Simulation summary

When Gd2MgIr2 (P4/mbm) is calculated with r2SCAN meta-GGA, the G-modulus is 30 GPa and the E is 82 GPa.
When O vacancy in Sr4Ta2O9 (P-3c1) is calculated with the study of a defect (r²SCAN, against HSE06's band edges), the O vacancy formation energy under O-poor conditions with the Fermi level at mid-gap is -0.15 eV.
When hexagonal Pd5Y3 (#189) is calculated with r2SCAN meta-GGA, the incompressibility is 108 GPa.
We ran r2SCAN meta-GGA on tetragonal CuVTi(001) surface (#129) and found that its work function φ is 4.56 eV.
We ran r2SCAN meta-GGA on MgZn3S4 (P-43m) and found that its formation energy is -1.14 eV atom⁻¹.
Experimentally, HfS3 (P21/m) has an optical gap of 2.8 eV (ZrSe3 type, optical absorption). We ran HSE06 hybrid DFT on monoclinic HfS3 (#11) and found that its computed Eg is 1.99 eV.
When B at an interstitial site in hexagonal MoN2 (#187) is calculated with r2SCAN meta-GGA (remark: with the framework broken), the binding energy for single-B insertion is -4.20 eV.
We ran r2SCAN meta-GGA on Sm3Cu4Ge4 (Immm) and found that its incompressibility is 103 GPa.